First-principles data

Within r2SCAN, tetragonal Li8Ag32IF39 (#75) is found to have a net moment of 0.00 μB/atom.
Within r2SCAN, MnPt4 (P2/m) is found to have a net moment of 0.00 μB/atom.
Within r2SCAN, orthorhombic MgMoB4 (#71) is found to have a net moment of 0.00 μB/atom.
tetragonal Hf3Os2Au2 (#123) was studied in r2SCAN (remark: the magnetic order is undecided), where its net moment equals 0.02 μB/atom.
tetragonal SrAc2O4 (#122) was studied in r2SCAN, where its net moment equals 0.00 μB/atom.
Within r2SCAN, Ni8Zn2N3 (Cmmm) is found to have a net moment of 0.00 μB/atom.
Within r2SCAN, tetragonal Hf2ZrSi2 (#127) is found to have a net moment of 0.00 μB/atom.
MgTi2N3 (P-3m1) was studied in r2SCAN, where its net moment equals 0.00 μB/atom.